Computed values

Within PBEsol, FrRbO4 (C2/m) is found to have a K_0 of 20 GPa.
Within WC, the (110) surface of Zr2PdGa (P4/mmm) (6.4 Å film) is found to have a DOS within ~0.2 eV of E_F of 0.910 states/eV per atom.
aluminum antimonide (AlSb) (P42/mnm, tetragonal) was studied in HISS+SOC, where its calculated bandgap equals 1.32 eV. In experiments on AlSb (F-43m), the band gap is 1.6 eV (300 K).
A (010) slab of RbSr2TaO5 (rubidium strontium tantalum oxide) (Immm, orthorhombic) (12.5 Å film) was studied in PBEsol, where its ionization potential (IP) equals 4.91 eV.
Ir substituting for Nb in NbVO5 (Pnma) (1 in 4) was studied in r2SCAN+D3(BJ) (remark: doubtful: it includes the strain energy of another functional's geometry), where its substitutional energy equals 8.27 eV.
Ir substituting for Si in epsilon-FeSi (P213) (6.25% Ir) was studied in r2SCAN (remark: doubtful: the moment doesn't fit the electron count, so bands are partly filled on this k-mesh), where its total spin magnetic moment of the cell equals 22.74 Bohr magnetons and its largest single-site spin moment (m_max) equals 2.379 Bohr magnetons.
Within r2SCAN+SOC, neutral Pt on the In site (Pt_In) in Zr-Pt-Pd-In compound ZrPtPdIn (F-43m, cubic) (32-atom cell, from the pure elements) (remark: doubtful: it includes the strain energy of another functional's geometry) is found to have a ΔE_f of 0.21 eV.
Within HSE06, the (110) surface of Ru3PtGeSi3 (P4mm) (4.2 Å film) (remark: doubtful: it includes the strain energy of another functional's geometry) is found to have a specific surface energy of 1.32 J/m^2.
Neutral Rh on the Sb site (Rh_Sb) in Ba6RhSb2 (barium rhodium antimonide) (P31m, trigonal) (27-atom cell) was studied in r2SCAN, where its DOS within ~0.4 eV of E_F equals 0.753 states/eV per atom.
Within r2SCAN, MgHfBi (I4/mmm) is found to have a lattice constant a of 4.389 angstrom and a c-axis lattice parameter of 15.06 angstrom.
Within r2SCAN, a (101) slab of Ru-Co-Al compound Ru2CoAl3 (P4/mmm, tetragonal) (13.9 Å film) is found to have a DOS within ~0.2 eV of E_F of 0.709 states/eV per atom.
C on the N site (C_N) (site 3 of 6) in In2Al2N3Sb (Pm, monoclinic) (1 in 12) was studied in GAM, where its DOS within ~0.4 eV of E_F equals 0.092 states/eV per atom.
Within r2SCAN, a (010) slab of ZrTiMo2C4 (zirconium titanium molybdenum carbide) (C2/m, monoclinic) (6.2 Å film) is found to have a DOS within ~0.2 eV of E_F of 0.514 states/eV per atom.
Within r2SCAN, Al on the Co site (Al_Co) in Mn-Co-Pd-Ni compound MnCoPdNi (P42/mmc, tetragonal) (1 in 8) is found to have a DOS within ~0.4 eV of E_F of 0.520 states/eV per atom, a spin polarization ratio near the Fermi energy of -41.28 %, a total spin magnetic moment of the cell of 51.66 Bohr magnetons and a largest single-site spin moment (m_max) of 3.866 Bohr magnetons.
Within evGW0@r2SCAN, CsRbCd2P2 (P-3m1) is found to have a calculated widest band gap in the vicinity of the Fermi level of 0.786 eV and a calculated energy of the lowest unoccupied state relative to the highest occupied state of 0.786 eV.
Within r2SCAN+D4, Hg4Zn2Se3Te3 (Pm, monoclinic) is found to have a calculated energy of the lowest unoccupied state relative to the highest occupied state of 0.000 eV.